Simulation summary

LaSn₃/ZnO(0001̄) contact
functional: r2SCAN with HSE06 band edges
remark: this method failed its lab check
electron barrier: -0.01 eV
hole barrier: 2.51 eV

Bi on AlP(110)
functional: r2SCAN with HSE06 band edges
remark: this method failed a lab check: a barrier's change between two contacts on one III–V crystal; this method failed a lab check: a barrier's change between two nitrides or other such compounds on Si or Ge
electron barrier: 0.79 eV
hole barrier: 1.47 eV

Pm-3m MgAu(110) on Cc Cu2GeS3(010)
functional: r2SCAN+rVV10 with HSE06 band edges
remark: this method failed a lab check: a barrier's change between two metals on one substrate
electron barrier: 0.51 eV
hole barrier: 0.72 eV

LaS/3C-SiC(001) contact
functional: r2SCAN with HSE06 band edges
remark: this method failed its lab check
electron barrier: 1.18 eV
hole barrier: 1.04 eV

NbP(103)/YOF(0001)
functional: r2SCAN+rVV10 with HSE06 band edges
remark: this method failed a lab check: a barrier's change between two metals on one substrate
electron barrier: 2.87 eV
hole barrier: 3.79 eV

Cd(0001)/CaF₂(111)
functional: r2SCAN+rVV10 with HSE06 band edges
remark: this method failed a lab check: a barrier's change between two metals on one substrate
electron barrier: 3.27 eV
hole barrier: 6.23 eV

Ag(001)/BiOCl(001)
functional: r2SCAN+rVV10 with HSE06 band edges
electron barrier: -0.12 eV

1L-SnSe on a Ti(101̄0) electrode
functional: r2SCAN+rVV10 with HSE06 band edges
remark: the sheet didn't stay whole; this method failed a lab check: a barrier's change between two contacts, against spectra
electron barrier: 0.511 eV
hole barrier: 1.034 eV

NbC on InAlAs2(001)
functional: r2SCAN with HSE06 band edges
remark: this method failed a lab check: a barrier's change between two contacts on one III–V crystal; this method failed a lab check: a barrier's change between two nitrides or other such compounds on Si or Ge
electron barrier: 0.66 eV
hole barrier: 0.70 eV

LaGa₂/GaAs(110) contact
functional: r2SCAN with HSE06 band edges
remark: this method failed its lab check
electron barrier: 0.49 eV
hole barrier: 0.74 eV

Ni₂Si/GaAs(001) contact
functional: r2SCAN with HSE06 band edges
remark: this method failed a lab check: a barrier's change between two contacts on one III–V crystal; this method failed a lab check: a barrier's change between two nitrides or other such compounds on Si or Ge
electron barrier: 0.70 eV
hole barrier: 0.52 eV

1L-SnSe₂ on a Pt₃Sn(111) electrode
functional: r2SCAN+rVV10 with HSE06 band edges
remark: this method failed a lab check: a barrier's change between two contacts, against spectra
electron barrier: 0.021 eV
hole barrier: 1.414 eV

Nb(110)/PbO(001)
functional: r2SCAN+rVV10 with HSE06 band edges
electron barrier: 0.57 eV

ZrNi on AlGaN2(10-10)
functional: r2SCAN with HSE06 band edges
remark: this method failed its lab check
electron barrier: 1.48 eV
hole barrier: 2.71 eV

Ta₂N(101̄0)/Fe₂O₃(011̄2)
functional: r2SCAN+rVV10 with HSE06 band edges
remark: this method failed a lab check: a barrier's change between two metals on one substrate
electron barrier: 1.07 eV
hole barrier: 2.37 eV

Mo₃Ga(100)/Sb₂S₃(100)
functional: r2SCAN+rVV10 with HSE06 band edges
remark: this method failed a lab check: a barrier's change between two metals on one substrate
electron barrier: 0.89 eV
hole barrier: 0.90 eV

GaN channel with an a-Si₀.₈Sm₀.₂O₁.₉ dielectric
functional: r2SCAN with hybrid band edges
remark: a learned potential made the glass; this method failed a lab check: barrier for electrons; 4f levels left out
electron barrier: 3.711 eV

VIr on 3C-SiC(001)
functional: r2SCAN with HSE06 band edges
remark: this method failed its lab check
electron barrier: 0.74 eV
hole barrier: 1.48 eV

NbPd₃/4H-SiC(0001̄) contact
functional: r2SCAN with HSE06 band edges
remark: this method failed its lab check
electron barrier: 1.17 eV
hole barrier: 1.97 eV

GaN channel with an a-In₀.₆Hf₀.₄O₁.₇ dielectric
functional: r2SCAN with hybrid band edges
remark: a learned potential made the glass; this method failed a lab check: barrier for electrons
electron barrier: -0.497 eV

Ga(010)/SrO-ended SrTiO₃(001)
functional: r2SCAN+rVV10 with HSE06 band edges
electron barrier: 0.64 eV

Sb(0001)/LaInO₃(001)
functional: r2SCAN+rVV10 with HSE06 band edges
electron barrier: 1.57 eV

Rh(001)/TiO2-ended BaTiO₃(001)
functional: r2SCAN+rVV10 with HSE06 band edges
electron barrier: 0.39 eV

Co on InGaP2(110)
functional: r2SCAN with HSE06 band edges
remark: this method failed a lab check: a barrier's change between two contacts on one III–V crystal; this method failed a lab check: a barrier's change between two nitrides or other such compounds on Si or Ge
electron barrier: 0.92 eV
hole barrier: 0.82 eV

Cu(111)/CaSnO₃(001)
functional: r2SCAN+rVV10 with HSE06 band edges
electron barrier: 0.94 eV

NiGe(001)/MgSiN₂(010)
functional: r2SCAN+rVV10 with HSE06 band edges
remark: this method failed a lab check: a barrier's change between two metals on one substrate
electron barrier: 3.00 eV
hole barrier: 2.58 eV

W(110) on SrF2(110) (fluorite structure)
functional: r2SCAN+rVV10 with HSE06 band edges
electron barrier: 3.10 eV

Be₄B/c-BN(001) contact
functional: r2SCAN with HSE06 band edges
remark: this method failed its lab check
electron barrier: 2.76 eV
hole barrier: 3.02 eV

Mo(110)/PbF₂(110)
functional: r2SCAN+rVV10 with HSE06 band edges
electron barrier: 2.09 eV

ZrAg/3C-SiC(001) contact
functional: r2SCAN with HSE06 band edges
remark: this method failed its lab check
electron barrier: 0.48 eV
hole barrier: 1.74 eV

Ge channel with an a-Zr₀.₉P₀.₁O₂.₀₅ dielectric
functional: r2SCAN with hybrid band edges
remark: a learned potential made the glass; this method failed its lab check
electron barrier: 2.215 eV
hole barrier: 2.963 eV

Ru(0001)/GaTe(201̄)
functional: r2SCAN+rVV10 with HSE06 band edges
remark: this method failed a lab check: a barrier's change between two metals on one substrate
electron barrier: 0.80 eV
hole barrier: 0.85 eV